DFT results

Sn₃ZnBa₃ in C2/m by r2SCAN meta-GGA → plasma frequency 0.97 eV, rms Fermi velocity 3.26 ×10⁵ m/s, resistivity times mean free path 180 ×10⁻¹⁶ Ω m², lowest plasma frequency 0.71 eV, highest plasma frequency 1.25 eV, resistivity times mean free path along best axis 117 ×10⁻¹⁶ Ω m²
Y₄LiS₅ in I4/m by r2SCAN meta-GGA → plasma frequency 4.56 eV, rms Fermi velocity 7.70 ×10⁵ m/s, resistivity times mean free path 18.7 ×10⁻¹⁶ Ω m², lowest plasma frequency 3.89 eV, highest plasma frequency 5.66 eV, resistivity times mean free path along best axis 12.3 ×10⁻¹⁶ Ω m²
Zr4Pt2O in Fd-3m by r2SCAN meta-GGA → plasma frequency 1.47 eV, rms Fermi velocity 1.35 ×10⁵ m/s, resistivity times mean free path 32.8 ×10⁻¹⁶ Ω m²
Ca5IrAu2 in Pbam by r2SCAN meta-GGA → plasma frequency 2.49 eV, rms Fermi velocity 4.01 ×10⁵ m/s, resistivity times mean free path 34.1 ×10⁻¹⁶ Ω m², lowest plasma frequency 2.26 eV, highest plasma frequency 2.63 eV, resistivity times mean free path along best axis 32.1 ×10⁻¹⁶ Ω m²
Zn₄LaCa in Imm2 by r2SCAN meta-GGA → plasma frequency 3.55 eV, rms Fermi velocity 3.61 ×10⁵ m/s, resistivity times mean free path 17.0 ×10⁻¹⁶ Ω m², lowest plasma frequency 3.25 eV, highest plasma frequency 3.92 eV, resistivity times mean free path along best axis 15.3 ×10⁻¹⁶ Ω m²
Am₂Mn₂BaO₇ in I4/mmm by r2SCAN+U → plasma frequency 2.28 eV, rms Fermi velocity 3.47 ×10⁵ m/s, resistivity times mean free path 43.8 ×10⁻¹⁶ Ω m², lowest plasma frequency 0.07 eV, highest plasma frequency 2.79 eV, resistivity times mean free path along best axis 29.2 ×10⁻¹⁶ Ω m²
CuPd₄Co in P4/mmm by r2SCAN meta-GGA → plasma frequency 6.26 eV, rms Fermi velocity 5.21 ×10⁵ m/s, resistivity times mean free path 7.77 ×10⁻¹⁶ Ω m², lowest plasma frequency 5.14 eV, highest plasma frequency 6.74 eV, resistivity times mean free path along best axis 6.18 ×10⁻¹⁶ Ω m²
NbRh6In5 in Cmmm by r2SCAN meta-GGA → plasma frequency 3.60 eV, rms Fermi velocity 4.66 ×10⁵ m/s, resistivity times mean free path 18.4 ×10⁻¹⁶ Ω m², lowest plasma frequency 2.14 eV, highest plasma frequency 5.07 eV, resistivity times mean free path along best axis 9.68 ×10⁻¹⁶ Ω m²
Pd₃Ni₃Sc₂ in Pmmm by r2SCAN meta-GGA → plasma frequency 3.93 eV, rms Fermi velocity 3.19 ×10⁵ m/s, resistivity times mean free path 13.1 ×10⁻¹⁶ Ω m², lowest plasma frequency 3.76 eV, highest plasma frequency 4.05 eV, resistivity times mean free path along best axis 12.7 ×10⁻¹⁶ Ω m²
Cu₂CeSi₂ in I4/mmm by r2SCAN meta-GGA → plasma frequency 2.58 eV, rms Fermi velocity 3.08 ×10⁵ m/s, resistivity times mean free path 25.2 ×10⁻¹⁶ Ω m², lowest plasma frequency 2.39 eV, highest plasma frequency 2.67 eV, resistivity times mean free path along best axis 23.6 ×10⁻¹⁶ Ω m²
Mg4TiTa3N8 in R-3m by r2SCAN meta-GGA → plasma frequency 4.85 eV, rms Fermi velocity 6.08 ×10⁵ m/s, resistivity times mean free path 13.2 ×10⁻¹⁶ Ω m², lowest plasma frequency 2.81 eV, highest plasma frequency 5.60 eV, resistivity times mean free path along best axis 10.0 ×10⁻¹⁶ Ω m²
ZnRh₂Ti₃ in P4/mmm by r2SCAN meta-GGA → plasma frequency 4.50 eV, rms Fermi velocity 3.50 ×10⁵ m/s, resistivity times mean free path 8.97 ×10⁻¹⁶ Ω m², lowest plasma frequency 3.21 eV, highest plasma frequency 5.02 eV, resistivity times mean free path along best axis 7.19 ×10⁻¹⁶ Ω m²
Zn₉AgRu₂ in P4/mmm by r2SCAN meta-GGA → plasma frequency 4.16 eV, rms Fermi velocity 5.32 ×10⁵ m/s, resistivity times mean free path 16.3 ×10⁻¹⁶ Ω m², lowest plasma frequency 3.32 eV, highest plasma frequency 4.52 eV, resistivity times mean free path along best axis 13.9 ×10⁻¹⁶ Ω m²
InPtZr₂ in P4/mmm by r2SCAN meta-GGA → plasma frequency 4.34 eV, rms Fermi velocity 4.68 ×10⁵ m/s, resistivity times mean free path 13.2 ×10⁻¹⁶ Ω m², lowest plasma frequency 4.17 eV, highest plasma frequency 4.42 eV, resistivity times mean free path along best axis 12.4 ×10⁻¹⁶ Ω m²
AgAu₂Ge in Fm-3m by r2SCAN meta-GGA → plasma frequency 6.04 eV, rms Fermi velocity 12.1 ×10⁵ m/s, resistivity times mean free path 16.4 ×10⁻¹⁶ Ω m²
YSc3Fe8 in R3m by r2SCAN meta-GGA → plasma frequency 3.17 eV, rms Fermi velocity 2.52 ×10⁵ m/s, resistivity times mean free path 16.0 ×10⁻¹⁶ Ω m², lowest plasma frequency 3.04 eV, highest plasma frequency 3.24 eV, resistivity times mean free path along best axis 15.9 ×10⁻¹⁶ Ω m²